[r2SCAN+U+rVV10] PbMnO(BO3) [Pnma]: bulk modulus = 79 GPa
[r2SCAN+U] Co2MnWO6 [R3]: bulk modulus = 159 GPa
[r²SCAN] Ti13Mn5Cu6O4 [C2/m]: bulk modulus = 148 GPa
[r2SCAN+rVV10] Zn2SnAs2Po [P3m1]: bulk modulus = 55 GPa
[r²SCAN] Sc2TaC2 [P-3m1]: bulk modulus = 139 GPa
[r²SCAN] V6InGa [Pm-3]: bulk modulus = 121 GPa
[r²SCAN] ScKr2F7 [P4mm]: bulk modulus = 30 GPa
[r²SCAN] Fe3Co4Ge [P4/mmm]: bulk modulus = 200 GPa
[r²SCAN] ZrFeRu2B2 [P-6m2]: bulk modulus = 183 GPa
[r²SCAN] Na3Cd4VS8 [P-4]: bulk modulus = 34 GPa
[r2SCAN+U] CrMoO4 [I41md]: bulk modulus = 227 GPa
[r²SCAN] MnCo4Si3 [P4/mmm]: bulk modulus = 237 GPa
[r²SCAN] Mo6Co5Si7 [Cmcm]: bulk modulus = 271 GPa
[r²SCAN] MgVMo3N6 [P-31m]: bulk modulus = 247 GPa
[GGA-PBEsol] TaCoAs2 [Pnma]: bulk modulus = 160 GPa
[LDA] Y3FeNi [C2/m]: bulk modulus = 67 GPa